Simulation summary

- Cr3V2Si3 (space group Ibam): PBE enthalpy of formation -0.43 eV atom⁻¹
- LiNiP (space group P4/nmm): PBEsol (remark: doubtful: it includes the strain energy of another functional's geometry) enthalpy of formation -0.63 eV atom⁻¹